* Ti2TaSi2 (space group P4/mbm): r2SCAN phonon contribution to the basal-plane electrical resistivity at room temperature 21.72 μΩ·cm, phonon-limited resistivity along the c axis at room temperature 13.84 μΩ·cm, λe-ph 0.207, mean free path le of conduction electrons at room temperature 10.26 nm
* SrMgPdSi2 (space group I-4m2): r2SCAN phonon contribution to the basal-plane electrical resistivity at room temperature 16.08 μΩ·cm, phonon-limited resistivity along the c axis at room temperature 16.55 μΩ·cm, λe-ph 0.292, mean free path le of conduction electrons at room temperature 11.99 nm
* Co3PdSi4 (space group R3): r2SCAN phonon contribution to the basal-plane electrical resistivity at room temperature 33.92 μΩ·cm, phonon-limited resistivity along the c axis at room temperature 46.46 μΩ·cm, λe-ph 0.355, mean free path le of conduction electrons at room temperature 4.782 nm
* Nb2Cu (space group P4/nmm): PBEsol phonon contribution to the basal-plane electrical resistivity at room temperature 22.45 μΩ·cm, phonon-limited resistivity along the c axis at room temperature 33.99 μΩ·cm, λe-ph 0.615, mean free path le of conduction electrons at room temperature 4.946 nm
* MgAu3 (space group I4/mmm): PBEsol phonon contribution to the basal-plane electrical resistivity at room temperature 5.865 μΩ·cm, phonon-limited resistivity along the c axis at room temperature 4.471 μΩ·cm, λe-ph 0.271, mean free path le of conduction electrons at room temperature 18.88 nm
* ZrTaC2 (space group P4mm), on the lattice of TiTaC2: PBEsol phonon contribution to the basal-plane electrical resistivity at room temperature 14.22 μΩ·cm, phonon-limited resistivity along the c axis at room temperature 11.41 μΩ·cm, λe-ph 0.486, mean free path le of conduction electrons at room temperature 8.279 nm
* CaZn2Cu4 (space group I4/mmm): r2SCAN phonon contribution to the basal-plane electrical resistivity at room temperature 11.69 μΩ·cm, phonon-limited resistivity along the c axis at room temperature 12.13 μΩ·cm, λe-ph 0.342, mean free path le of conduction electrons at room temperature 10.79 nm
* Sc4SbS4 (space group I4/m), on the lattice of Sc4AsS4: r2SCAN phonon contribution to the basal-plane electrical resistivity at room temperature 39.31 μΩ·cm, phonon-limited resistivity along the c axis at room temperature 28.36 μΩ·cm, λe-ph 0.236, mean free path le of conduction electrons at room temperature 9.152 nm
* Zr2CN (space group P63/mmc), on the lattice of Nb2CN: r2SCAN phonon contribution to the basal-plane electrical resistivity at room temperature 29.95 μΩ·cm, phonon-limited resistivity along the c axis at room temperature 24.99 μΩ·cm, λe-ph 0.657, mean free path le of conduction electrons at room temperature 4.534 nm
* Ni2AgSn2 (space group P3m1): r2SCAN phonon contribution to the basal-plane electrical resistivity at room temperature 8.548 μΩ·cm, phonon-limited resistivity along the c axis at room temperature 17.68 μΩ·cm, λe-ph 0.199, mean free path le of conduction electrons at room temperature 14.20 nm
* Rh3Sn (space group P63/mmc): PBEsol phonon contribution to the basal-plane electrical resistivity at room temperature 40.67 μΩ·cm, phonon-limited resistivity along the c axis at room temperature 19.03 μΩ·cm, λe-ph 0.567, mean free path le of conduction electrons at room temperature 4.604 nm
* RuAl4 (space group P-6m2): r2SCAN phonon contribution to the basal-plane electrical resistivity at room temperature 6.938 μΩ·cm, phonon-limited resistivity along the c axis at room temperature 7.880 μΩ·cm, λe-ph 0.391, mean free path le of conduction electrons at room temperature 14.45 nm
* MoNb5N6 (space group P-6m2): r2SCAN phonon contribution to the basal-plane electrical resistivity at room temperature 35.20 μΩ·cm, phonon-limited resistivity along the c axis at room temperature 152.0 μΩ·cm, λe-ph 0.463, mean free path le of conduction electrons at room temperature 6.415 nm
* Ti2ZnGe (space group I4/mmm): r2SCAN phonon contribution to the basal-plane electrical resistivity at room temperature 18.41 μΩ·cm, phonon-limited resistivity along the c axis at room temperature 36.81 μΩ·cm, λe-ph 0.361, mean free path le of conduction electrons at room temperature 5.968 nm
* YCu2Ga2 (space group I4/mmm), on the lattice of YZn2Ga2: PBEsol phonon contribution to the basal-plane electrical resistivity at room temperature 12.84 μΩ·cm, phonon-limited resistivity along the c axis at room temperature 21.45 μΩ·cm, λe-ph 0.486, mean free path le of conduction electrons at room temperature 6.916 nm
* Cu5InTe (space group P4/mmm), on the lattice of Ni5InTe: PBEsol phonon contribution to the basal-plane electrical resistivity at room temperature 8.977 μΩ·cm, phonon-limited resistivity along the c axis at room temperature 14.31 μΩ·cm, λe-ph 0.224, mean free path le of conduction electrons at room temperature 15.23 nm
* bcc elemental barium, +3% biaxial strain in the (001) plane, other dimensions held: r2SCAN phonon contribution to the basal-plane electrical resistivity at room temperature 26.00 μΩ·cm, phonon-limited resistivity along the c axis at room temperature 27.03 μΩ·cm, λe-ph 0.208, mean free path le of conduction electrons at room temperature 15.25 nm [measured: unstrained Ba (bcc, Im-3m): resistivity = 34 μΩ cm (300 K), resistivity = 36 μΩ cm (273 K)]
* YPt2B2C (space group I4/mmm): r2SCAN phonon contribution to the basal-plane electrical resistivity at room temperature 49.14 μΩ·cm, phonon-limited resistivity along the c axis at room temperature 47.25 μΩ·cm, λe-ph 1.426, mean free path le of conduction electrons at room temperature 3.305 nm
* Zr2RuSi2 (space group P4/mbm): r2SCAN phonon contribution to the basal-plane electrical resistivity at room temperature 62.16 μΩ·cm, phonon-limited resistivity along the c axis at room temperature 43.04 μΩ·cm, λe-ph 0.262, mean free path le of conduction electrons at room temperature 7.355 nm
* CaPdGa2Ge (space group I4mm): r2SCAN phonon contribution to the basal-plane electrical resistivity at room temperature 14.91 μΩ·cm, phonon-limited resistivity along the c axis at room temperature 27.35 μΩ·cm, λe-ph 0.419, mean free path le of conduction electrons at room temperature 8.940 nm
* Ti3C2Sn MAX phase: r2SCAN phonon contribution to the basal-plane electrical resistivity at room temperature 13.65 μΩ·cm, phonon-limited resistivity along the c axis at room temperature 21.59 μΩ·cm, λe-ph 0.251, mean free path le of conduction electrons at room temperature 11.50 nm
* ScHfO2 (space group P63/mmc): PBEsol phonon contribution to the basal-plane electrical resistivity at room temperature 39.35 μΩ·cm, phonon-limited resistivity along the c axis at room temperature 23.82 μΩ·cm, λe-ph 0.666, mean free path le of conduction electrons at room temperature 3.489 nm
* VNb3CN3 (space group P3m1): r2SCAN phonon contribution to the basal-plane electrical resistivity at room temperature 24.46 μΩ·cm, phonon-limited resistivity along the c axis at room temperature 79.56 μΩ·cm, λe-ph 0.311, mean free path le of conduction electrons at room temperature 5.942 nm
* BaSrPdGa (space group R3m): r2SCAN phonon contribution to the basal-plane electrical resistivity at room temperature 71.94 μΩ·cm, phonon-limited resistivity along the c axis at room temperature 126.7 μΩ·cm, λe-ph 0.729, mean free path le of conduction electrons at room temperature 2.584 nm
* HfNbN2 (space group P-6m2), 1 + 1 superlattice: r2SCAN phonon contribution to the basal-plane electrical resistivity at room temperature 48.80 μΩ·cm, phonon-limited resistivity along the c axis at room temperature 22.18 μΩ·cm, λe-ph 0.592, mean free path le of conduction electrons at room temperature 4.355 nm
* TiMoRu3Co3 (space group P-4m2): r2SCAN phonon contribution to the basal-plane electrical resistivity at room temperature 17.05 μΩ·cm, phonon-limited resistivity along the c axis at room temperature 29.46 μΩ·cm, λe-ph 0.465, mean free path le of conduction electrons at room temperature 4.738 nm
* RuPt (space group P-6m2): PBEsol phonon contribution to the basal-plane electrical resistivity at room temperature 19.17 μΩ·cm, phonon-limited resistivity along the c axis at room temperature 17.82 μΩ·cm, λe-ph 0.652, mean free path le of conduction electrons at room temperature 3.203 nm
* TaMoCo6 (space group P4/mmm): r2SCAN phonon contribution to the basal-plane electrical resistivity at room temperature 14.31 μΩ·cm, phonon-limited resistivity along the c axis at room temperature 16.30 μΩ·cm, λe-ph 0.213, mean free path le of conduction electrons at room temperature 9.539 nm
* indium metal (space group R-3m): PBEsol (remark: doubtful) phonon contribution to the basal-plane electrical resistivity at room temperature 12.94 μΩ·cm, phonon-limited resistivity along the c axis at room temperature 10.48 μΩ·cm, λe-ph 1.171, mean free path le of conduction electrons at room temperature 6.750 nm [measured: In (I4/mmm): resistivity = 8.33 μΩ cm (in the basal plane, 298 K); In (fct, I4/mmm): electron–phonon coupling constant = 0.834 (tunnelling spectroscopy); In (tetragonal, I4/mmm): resistivity = 8 μΩ cm (single crystal, along c, 298 K)]
* LaPt2Zn3 (space group P6/mmm), on the lattice of SrPt2Zn3: r2SCAN phonon contribution to the basal-plane electrical resistivity at room temperature 30.42 μΩ·cm, phonon-limited resistivity along the c axis at room temperature 7.087 μΩ·cm, λe-ph 0.388, mean free path le of conduction electrons at room temperature 9.306 nm
* Ba3Ca (space group P-6m2): PBEsol (remark: doubtful) phonon contribution to the basal-plane electrical resistivity at room temperature 95.85 μΩ·cm, phonon-limited resistivity along the c axis at room temperature 118.0 μΩ·cm, λe-ph 0.437, mean free path le of conduction electrons at room temperature 3.229 nm
* dihafnium nitride (space group I41/amd): PBEsol phonon contribution to the basal-plane electrical resistivity at room temperature 43.39 μΩ·cm, phonon-limited resistivity along the c axis at room temperature 33.75 μΩ·cm, λe-ph 0.448, mean free path le of conduction electrons at room temperature 4.991 nm